Relaxed structures from a DFT study of these cases:
- cleavage on the (001) plane of ZrAl3 (I4/mmm); D023 structure
- the (001) surface of ZrAl3 (I4/mmm); D023 structure, cut between atomic planes 2.14 Å apart, with 1 Al per cell outermost on one side and 2 Al per cell on the other

They can include metastable forms, forms that only their symmetry keeps from distorting, and reference structures, such as a clean host or a free molecule. Many lattices were held, and may come from another functional. Learned potentials proposed many of the starting structures, and made any amorphous part.

The crystal (ZrAl3), relaxed in r2SCAN with the lattice free:
{"group": "I4/mmm", "cell": {"a": 3.999, "c": 17.208}, "sites": [["Al", "4c", 0, 0.5, 0], ["Al", "4d", 0, 0.5, 0.25], ["Al", "4e", 0, 0, 0.3744], ["Zr", "4e", 0, 0, 0.1187]]}

A slab (12 Al and 4 Zr atoms), relaxed in r2SCAN with the first 4 atoms held:
16
Lattice="3.999 0 0 0 3.999 0 0 0 27.7" pbc="T T F"
Al 2 2 12.693
Zr 0 0 12.811
Al 2 0 14.854
Al 0 2 14.854
Al 2 0 6.256
Al 0 2 6.256
Zr 2 2 8.312
Al 0 0 8.44
Al 2 0 10.541
Al 0 2 10.541
Zr 0 0 16.883
Al 2 2 17.043
Al 2 0 19.179
Al 0 2 19.179
Al 0 0 21.253
Zr 2 2 21.412

A slab (12 Al and 4 Zr atoms, net moment 0.3 μB), relaxed in r2SCAN with the first 4 atoms held:
16
Lattice="3.999 0 0 0 3.999 0 0 0 27.6" pbc="T T F"
Zr 2 2 12.595
Al 0 0 12.713
Al 2 0 14.854
Al 0 2 14.854
Al 2 0 6.355
Al 0 2 6.355
Al 0 0 8.447
Zr 2 2 8.522
Al 2 0 10.573
Al 0 2 10.573
Al 2 2 17.01
Zr 0 0 17.115
Al 2 0 19.164
Al 0 2 19.164
Zr 0 0 21.147
Al 2 2 21.219

The crystal (ZrAl3), relaxed in PBEsol with the lattice free:
{"group": "I4/mmm", "cell": {"a": 3.988, "c": 17.178}, "sites": [["Al", "4c", 0, 0.5, 0], ["Al", "4d", 0, 0.5, 0.25], ["Al", "4e", 0, 0, 0.3746], ["Zr", "4e", 0, 0, 0.1187]]}

The crystal (ZrAl3), relaxed in RPBE with the lattice free:
{"group": "I4/mmm", "cell": {"a": 4.041, "c": 17.424}, "sites": [["Al", "4c", 0, 0.5, 0], ["Al", "4d", 0, 0.5, 0.25], ["Al", "4e", 0, 0, 0.3748], ["Zr", "4e", 0, 0, 0.1188]]}
